Computed values

Sn2TaS3Te3 (P3m1) | HSE (remark: doubtful: it includes the strain energy of another functional's geometry) | formation energy per atom -0.33 eV/atom
AgAlSiSe4 (I-4) | r²SCAN+rVV10 | formation energy per atom -0.63 eV/atom
TiRh2Sn (I4/mmm) | PET-MAD-S 1.6 (machine-learned potential) | formation energy per atom -0.77 eV/atom
MoCu (Pmmn) | SCAN+rVV10 (remark: doubtful: it includes the strain energy of another functional's geometry) | formation energy per atom 0.26 eV/atom
RbAlBr6 (P1) | mBEEF | formation energy per atom -1.32 eV/atom
InBAl3Sb5 (Imm2) | r²SCAN | formation energy per atom -0.02 eV/atom
Ga2B2P3Sb (R3m) | PET-MAD-S 1.6 (machine-learned potential) | formation energy per atom -0.18 eV/atom
ordered Ba0.5Sr0.5LaF5 (C2) | BEEF-vdW | formation energy per atom -4.20 eV/atom
CuGaGe (F-43m) | r²SCAN+rVV10 | formation energy per atom 0.02 eV/atom
TaTi3CN (Imm2) | GGA-PBEsol | formation energy per atom -1.00 eV/atom
La3Al4Ge2 (P-62m) | LAK | formation energy per atom -0.59 eV/atom
BaSrHgP2 (Cmc21) | HSE | formation energy per atom -0.97 eV/atom